Computed values

formula & space group & case & method & remark & result \\
\hline
bare GaP(110) & - & etch step *Ga + *PH2 + HBr(g) → *Ga-Br + PH3(g) (HBr turning PH2 into PH3; once the site has reacted with 2 HBr), 1.25 nm² cell & rev-vdW-DF2//r2SCAN+rVV10 & not checked against measurements; a higher saddle may lie on the way; the saddle covers only a later part of the step & energy barrier from the adsorbed state 0.72 eV; transition state energy with respect to the separated reactants 0.23 eV \\
Ir(100) with adsorbed CCHCHCO & - & - & rev-vdW-DF2 & - & net Bader charge of the adsorbate -0.64 e; adsorption-induced work function change at a coverage of one adsorbate per 1.19 nm² -0.55 eV; wavenumber of the stiffest harmonic adsorbate mode 3100 cm⁻¹ \\
hydroxylated α-Al$_{2}$O$_{3}$(0001) termination with 15.3 μ-OH/nm² & - & Cr atom (in C5CrO5; bonded to 5 C, and to O of the surface) of the adsorbed product of the step Cr(CO)6 → Cr(CO)5* + CO, coverage 0.73 per nm² & PBEsol ΔSCF on r2SCAN+rVV10 geometries & not checked against measurements; the product may have lower forms; less sure for a transition metal in a compound & Cr 2p3/2 chemical shift referenced to the chromium atom bonded to 6 C in the free Cr(CO)$_{6}$ molecule -2.08 eV \\
elementary step CF$_{3}$C(O)CC(CF)O* → CC(O)CC(CF$_{3}$)O* + F* on the Al/Cu-terminated θ-CuAl$_{2}$(101) surface & - & - & optB88-vdW//rev-vdW-DF2 & not checked against measurements & reaction energy at infinite separation of the adsorbed species -2.17 eV \\
amorphous indium zinc oxide with an atomic In:Zn ratio of 1:2 & - & In atom (bonded to 5 O at 2.11 to 2.17 Å), defect-free, quenched sample 3 & HSE06 on r2SCAN geometries & such values missed their lab check, which had only other elements; a learned potential made the glass & C_Q (e²qQ/h) of ¹¹⁵In 226 MHz \\
amorphous mixed oxide of indium, gallium and zinc in the atomic proportions 1:3:6 & - & O atom (bonded to 1 Ga and 2 Zn; 2.74 Å from the defect) at interstitial H (charge +1; as a hydroxyl; nearest metals Zn at 2.3 Å, Ga at 2.5 Å, Ga at 2.6 Å, Zn at 2.7 Å and Ga at 3.1 Å) & r2SCAN & such values missed their lab check; a learned potential made the glass & NQCC C_Q for ¹⁷O 5.07 MHz; asymmetry parameter η of the electric field gradient tensor 0.75 \\
cubic Y$_{2}$O$_{3}$ & Ia$\bar{3}$ & Sb on the Y site (Sb$_{Y}$), on the Y site with 6 O neighbours at a mean 2.28 Å, net spin 1 μB at charge -3 and 0 μB at charge -4 & DD-r2SCAN & it has rearranged away from the named sites; one charge is never the lowest (negative U); the same atoms are lower as another defect; such values missed their lab check & relaxation energy in charge state -3, from the equilibrium geometry of charge state -4 1.03 eV; Huang–Rhys S of the final charge state -3 after a vertical transition at the geometry of charge state -4 33; ħω_eff, charge state q = -3, along the -3/-4 configuration coordinate 25 meV; relaxation energy in charge state -4, from the equilibrium geometry of charge state -3 1.09 eV; Huang–Rhys S of the final charge state -4 after a vertical transition at the geometry of charge state -3 32; ħω_eff, charge state q = -4, along the -3/-4 configuration coordinate 28 meV \\
reaction Ru(C6H6)(chd)* → Ru(chd)* + C6H6* on Al/Ru-terminated RuAl(110) & - & chd: 1,3-cyclohexadiene & rev-vdW-DF2 & this method puts whole depositions too far uphill & reaction energy at infinite separation of the adsorbed species -2.16 eV \\
Ir1 Si1 & Pnma & Ni dissolved, rich limits set by the pure elements or spontaneous vacancies, ignoring other compounds & RPBE on r2SCAN geometries & the same calculation in r2SCAN missed its lab check; this route is in doubt & activation energy for Ir-vacancy-mediated diffusion at equilibrium under Ir-rich conditions, referenced to the most stable site 4.36 eV; equilibrium E$_{a}$ for Si-vacancy-assisted diffusion from the ground-state site, Ir-rich 3.36 eV; equilibrium E$_{a}$ for Ir-vacancy-assisted diffusion from the ground-state site, Si-rich 3.04 eV; activation energy for Si-vacancy-mediated diffusion at equilibrium under Si-rich conditions, referenced to the most stable site 7.34 eV \\
B at the grain boundary of a Σ3 (112)[1$\bar{1}$0] symmetric tilt bicrystal of fcc Cu & - & 1.6 solute atoms per nm² & RPBE & the same calculation in r2SCAN missed its lab check & lowest segregation energy E$_{seg}$,min with respect to the most stable solute site in bulk Cu (negative if bound) -0.88 eV \\
layered hexagonal phase of AlN containing indium at 8.33% and lutetium at 8.33% of the cation sites, constrained to stay flat & - & stress-free, one quasi-random Al40In4Lu4N48 cell & r2SCAN+rVV10 & - & Q$_{Bader}$(Al), mean 2.52 e; Q$_{Bader}$(In), mean 1.65 e; Q$_{Bader}$(Lu), mean 1.93 e; Q$_{Bader}$(N), mean -2.39 e \\
amorphous SiO$_{2}$ with a surface OH density of 4.1 nm⁻² & - & Hf atom (bonded to 4 O, and to O of the surface) of intact adsorbed Hf(OEt)4, coverage 0.34 per nm² & r2SCAN ΔSCF on r2SCAN+rVV10 geometries & its lab check passed, but had no case like this; one small patch, and a learned potential made the glass; the surface is metastable, as it has a lower form; its calibration, in a metal, may not carry over; at best metastable, as a reacted form is lower; less sure for a transition metal in a compound & Hf 4f7/2 BE (vs. E$_{vac}$ of the adsorbate-free surface, one-point calibration to experiment) 21.71 eV \\
Si2 Ti1 & Cmcm & interstitial B diffusion, on the way B takes a site of Si and pushes that atom out & RPBE on rescaled r2SCAN geometries & not checked against measurements; one hop wasn't confirmed by a DFT saddle, so a barrier may be higher; reaching this path from the most stable site may cost more & classical (010) in-plane migration barrier (no ZPE) 1.36 eV; migration energy E$_{m}$ within the (010) plane including r2SCAN ZPE 1.32 eV \\
CO adsorption on TiN(111) carrying a complete F overlayer in the positions of the next N plane & - & coverage 1.08 per nm², intact & vdW-DF2 & not checked against measurements; an idealized termination; a bond of the surface opens & adsorption energy E$_{ads}$ (negative = exothermic) 0.72 eV \\
amorphous mixed oxide of indium, gallium and zinc in the atomic proportions 5:1:6 & - & In atom (bonded to 5 O and 1 H; to 5 O without the defect; 2.06 Å from the defect) at an O vacancy with one H 2.0 Å away (charge -1; as H on metal; the missing O was bonded to 1 In, 1 Ga and 1 Zn; the metals nearest to the vacant site are Zn at 1.6 Å, Ga at 1.7 Å, In at 2.3 Å, Zn at 3.4 Å and In at 3.4 Å) & LAK on r2SCAN geometries & such values missed their lab check, which had only other elements; a learned potential made the glass; it may ionize in a larger cell; metals trap two of the electrons, and in HSE06 such forms are almost never as stable as charge +1 & C_Q (e²qQ/h) of ¹¹⁵In -158 MHz \\
wurtzite AlN with Zn on 16.7% of the cation sites and Zr on 16.7% of the cation sites & - & (0001) film at 0% biaxial strain, one quasi-random Al32Zn8Zr8N48 cell, lowest unconstrained path found for polarization reversal in 48 formula units & PBEsol & not checked against measurements & ferroelectric switching barrier 68.9 meV per formula unit \\
ZrCl4 adsorbed on β-Si3N4(10-10) with 4.5 NH2 and 4.5 NH per nm² & - & coverage 0.76 per nm², intact & r2SCAN+rVV10 & not checked against measurements & adsorption energy E$_{ads}$ (negative = exothermic) -2.08 eV \\
amorphous Si4O5N2 & - & reaction Si-O + H2 → Si-H + H-O of one molecule with one Si-O bond, at one 1.63 Å bond picked as typical, with the attacked Si bonded to 2 O and 2 N, and the leaving O to 2 Si at an angle of 152° to the bond & r2SCAN+rVV10 & barely checked against measurements; a learned potential made the glass; probably about 0.2 eV too low, to judge by coupled cluster on molecules; the highest of 2 saddles & energy of the activated complex relative to the free gas and the bare glass 2.74 eV; activation energy E$_{a}$ from the lowest-energy pre-reaction state at the bond 2.88 eV \\
clean Cu$_{2}$O(111) & - & N atom (in C8H21N2Si; bonded to H, C and Si; donating an H bond to O) of reacted SiH2(NHtBu)2 (split into C8H21N2Si (on Cu and O) and OH (with O from the slab, with no bond to the surface)), coverage 0.81 per nm² & r2SCAN ΔSCF on r2SCAN+rVV10 geometries & its lab check passed, but had no case like this; another termination may be more stable; the surface is metastable, as it has a lower form; includes a rearrangement of the slab; other products may be lower & N 1s BE (vs. E$_{vac}$ of the adsorbate-free surface, one-point calibration to experiment) 403.57 eV \\
4H-SiC & P6$_{3}$mc & complex of B on the Si site and Cl on the C site (B$_{Si}$–Cl$_{C}$), 4H polytype, charge 0, on the C site with 4 Si at 1.88 to 1.90 Å and the Si site with 4 C at 1.88 to 1.89 Å & r2SCAN & such values missed their lab check & initial-state C 1s core-level binding energy shift relative to the pristine crystal, averaged over 2 atoms at 2.1 Å from the defect center (lower value of 2 inequivalent site types at that distance) 0.17 eV; initial-state chemical shift of the carbon 1s binding energy, referenced to the perfect lattice, for the atom with the higher value of 2 distinct kinds lying 2.1 Å from the centre of the defect 0.22 eV; ΔE$_{B}$(C 1s) relative to the perfect crystal (initial state, mean of 2 atoms 3.3 Å from the defect centre) 0.39 eV; initial-state C 1s core-level binding-energy shift relative to the perfect crystal (single atom 3.9 Å from the defect center, lower value of the 2 inequivalent sites at that distance) 0.35 eV; initial-state chemical shift of the carbon 1s binding energy, referenced to the perfect lattice, for the atom with the higher value of 2 distinct kinds lying 3.9 Å from the centre of the defect 0.43 eV; C 1s E$_{B}$(defective) − E$_{B}$(pristine) in the initial-state picture for an atom 4.1 Å from the defect centre 0.39 eV \\
Al3 Ti1 & I4/mmm & Sb diffusion via vacancies, on Al's site, paired with a vacancy of Al & r2SCAN & not checked against measurements & solute–vacancy binding energy (positive = attractive) 0.42 eV \\
HfCp(NMe2)3 adsorbed on fluorinated rutile SnO2(110), with 4.7 terminal F and 4.7 bridging F per nm² & - & coverage 0.78 per nm², reacted: its Hf on 2 F, rearranged, and in the adsorbate 5 Hf-C bonds opened and 1 C-N bond formed & rev-vdW-DF2//r2SCAN+rVV10 & not checked against measurements; electrons probably enter the slab's conduction band, so it's sensitive to the cell and method; depends on the slab's thickness; other products may be lower & energy of reactive adsorption from the gas phase, negative for exothermic adsorption -3.72 eV \\
polar orthorhombic HfO$_{2}$ & Pca2$_{1}$ & complex of Ta on the Hf site and the H interstitial (Ta$_{Hf}$–H$_{i}$), charge -3, C1 symmetry & HSE06 at r2SCAN's lattice & - & d(H–Ta) at the defect 1.792 angstrom \\
diamond cubic Si & Fd$\bar{3}$m & complex of Pt at a substitutional site and the Na interstitial (Pt$_{Si}$–Na$_{i}$), in its lowest form at each charge & r2SCAN & the spin is unsure & lowest principal value of the defect elastic dipole, q = +1, Fermi energy at the valence-band maximum (expansion positive) 3.7 eV; P$_{2}$ (principal elastic dipole components ordered P$_{1}$ ≤ P$_{2}$ ≤ P$_{3}$, positive = expansive), q = +1, E$_{F}$ = E$_{VBM}$ 4.0 eV; most positive principal value of the elastic dipole tensor for charge state +1, Fermi level pinned at the VBM (positive for an expansive defect) 16.2 eV \\